HSE predicts that ordered AlP0.75Sb0.25 in R3m, #160 (+2.4% uniaxial deformation along [0001]) has a computed band gap of 0.52 eV.